Simulation summary

We ran rev-vdW-DF2 on a (100)-oriented alpha-LiSiNO surface (thickness t = 13.0 Å) (remark: doubtful: it includes the strain energy of another functional's geometry) and found that its surface energy is 1.80 J/m2.
We ran DFT (PBEsol) on a (100)-oriented monoclinic Co4Pt2Ni surface [C2/m] (thickness t = 4.2 Å) and found that its surface energy is 2.43 J/m2.
When a (0001)-oriented hexagonal Sr3AlN3 surface [P6_3/m] (thickness t = 10.7 Å) is calculated with PET-OMat-S (machine-learned potential), the surface energy is 0.48 J/m2.
We ran r2SCAN+rVV10 on a (11-20)-oriented trigonal In3GaN3As surface [P3m1] (thickness t = 5.4 Å) (remark: doubtful: it includes the strain energy of another functional's geometry) and found that its surface energy is 0.92 J/m2.
We ran DFT (PBE) on a (11-20)-oriented rhombohedral ordered PbS0.4Se0.4Te0.2 surface [R-3m] (thickness t = 6.5 Å) (remark: doubtful: it includes the strain energy of another functional's geometry) and found that its surface energy is 0.48 J/m2.
When a (11-20)-oriented trigonal TlAlPAs surface [P3m1] (thickness t = 6.2 Å) is calculated with DFT (PBEsol), the surface energy is 0.59 J/m2.
We ran DFT (PBE) on a (100)-oriented orthorhombic ordered Ga0.2Al0.8As surface [Imm2] (thickness t = 8.0 Å) (remark: doubtful: it includes the strain energy of another functional's geometry) and found that its surface energy is 0.68 J/m2.
When a (100)-oriented orthorhombic ordered Zr0.5Ti0.5Sn surface [Pmn2_1] (thickness t = 4.2 Å) is calculated with PET-MAD-S 1.6 (machine-learned potential), the surface energy is 1.16 J/m2.
When the (11-20) surface of Ge2TeSe [R3m] (6.1 Å film) is calculated with DFT (PBEsol), the surface energy is 0.44 J/m2.
We ran DFT (PBE) on a (100)-oriented orthorhombic TaNbO5 surface [Pmn2_1] (thickness t = 5.8 Å) and found that its surface energy is 0.61 J/m2.
We ran revPBE+D3(BJ) on a (11-20)-oriented CuPt-ordered Ga0.5Al0.5As surface [R3m] (thickness t = 12.1 Å) (remark: doubtful: it includes the strain energy of another functional's geometry) and found that its surface energy is 1.02 J/m2.
We ran DFT (PBEsol) on the (10-10) surface of δ′-NbN [P63/mmc] (7.7 Å film) and found that its surface energy is 2.54 J/m2.
We ran SCAN on a (100)-oriented rutile-type ZrO2 surface (thickness t = 9.8 Å) (remark: doubtful: it includes the strain energy of another functional's geometry) and found that its surface energy is 1.34 J/m2. Experiment gives ZrO2 (monoclinic, P21/c) a mean surface energy of 1.9 J/m² (surface enthalpy, derived from calorimetric data).
When a (101)-oriented tetragonal Bi2O2Se surface [I4/mmm] (thickness t = 11.2 Å) is calculated with r2SCAN meta-GGA (remark: doubtful: it includes the strain energy of another functional's geometry), the surface energy is 0.48 J/m2.
When a (11-20)-oriented rhombohedral ordered In0.5Al0.5N surface [R3m] (thickness t = 9.9 Å) is calculated with DFT-LDA (remark: doubtful: it includes the strain energy of another functional's geometry), the surface energy is 1.76 J/m2.
When a (11-20)-oriented trigonal AlBN2 surface [P3m1] (thickness t = 7.1 Å) is calculated with r2SCAN meta-GGA, the surface energy is 1.20 J/m2.